Simulation summary

Compound	Symmetry	Case	Method	Remark	Result
Ta2N	P-3m1	free-standing 1.08 nm diameter [2-1-10] nanowire, 21 atoms per repeat, as Ta14N7	r²SCAN	this method missed its lab check on elements' work functions; magnetic here, unlike the bulk, perhaps spuriously	work function 4.21 eV
initially bare Ag(111), after adsorbing 27.8 F per nm²	-	0.86 nm² cell	rev-vdW-DF2//r2SCAN+rVV10	a rebuilt layer, which a real surface needn't reach; r2SCAN+rVV10 missed its lab check on level shifts	work function 5.95 eV; change in surface work function compared with the surface before modification 1.21 eV
an adlayer of CH2CHCHCH2 on Ir(100)	-	1.19 nm² cell	rev-vdW-DF2	-	eΦ at an adsorbate coverage of 3.4 per nm² 4.03 eV; average Bader charge per adsorbate at a coverage of 3.4 nm⁻² -0.27 e
trimolybdenum silicide (Mo3Si)	Pm-3n, cubic	free-standing (111) slab, 0.74 nm thick,, 11-atomic-layer slab with two Si-terminated surfaces	RPBE on rescaled r2SCAN geometries	this method missed its lab check on elements' work functions	work function 4.17 eV
Cl-covered Co(0001) at a coverage of 6.3 Cl atoms/nm², starting from the clean surface	-	in-plane supercell area: 0.63 nm2	RPBE//r2SCAN+rVV10	r2SCAN+rVV10 missed its lab check on level shifts	work function 4.97 eV; change in surface work function compared with the surface before modification 0.14 eV
Ni2Al3	P-3m1, trigonal	freestanding 0.42-nm-diameter nanowire oriented along the [0001] direction, Al3Ni2 per period, 5 atoms in total	RPBE on rescaled r2SCAN geometries	this method missed its lab check on elements' work functions; run without spin, though it may be magnetic	work function 3.95 eV
initially bare W(100), after adsorbing 10.0 F per nm²	-	0.80 nm² cell	RPBE//r2SCAN+rVV10	r2SCAN+rVV10 missed its lab check on level shifts; r2SCAN+rVV10's magnetism here may be an artefact	work function 6.60 eV; change in surface work function compared with the surface before modification 2.43 eV
Pt2Al3	P-3m1	free-standing 0.85 nm thick (01-12) film, 12 atomic layers	r²SCAN	this method missed its lab check on elements' work functions	work function 4.71 eV
palladium monosilicide (PdSi)	Pnma, orthorhombic	free-standing (100) slab, 0.84 nm thick,, 12 atomic planes, both surfaces ending in Si 0.97 Å above the adjacent Pd plane as cut	RPBE on rescaled r2SCAN geometries	this method missed its lab check on elements' work functions	work function 4.70 eV
ditantalum silicide (Ta2Si)	I4/mcm, tetragonal	free-standing (100) slab, 0.72 nm thick,, 7-atomic-layer slab with two Si-terminated surfaces	r²SCAN	this method missed its lab check on elements' work functions	work function 4.64 eV
initially bare Ru(10-10), after adsorbing 1.1 Cl per nm²	-	0.92 nm² cell	RPBE//r2SCAN+rVV10	its electronic state is in doubt; r2SCAN+rVV10 missed its lab check on level shifts; r2SCAN+rVV10's magnetism here may be an artefact	work function 4.78 eV; change in surface work function compared with the surface before modification 0.21 eV
overlayer of N adatoms on the Al/Cu-terminated θ-phase CuAl2(101) surface	-	periodic surface cell of 1.41 square nanometres	rev-vdW-DF2	the surface itself rearranges; may be far too high, as forms that rebuild the surface were set aside	eΦ at an adsorbate coverage of 10.7 per nm² 4.16 eV; average Bader charge per adsorbate at a coverage of 10.7 nm⁻² -2.18 e; eΦ at an adsorbate coverage of 11.4 per nm² 4.50 eV; average Bader charge per adsorbate at a coverage of 11.4 nm⁻² -2.14 e; eΦ at an adsorbate coverage of 12.1 per nm² 4.52 eV; average Bader charge per adsorbate at a coverage of 12.1 nm⁻² -2.15 e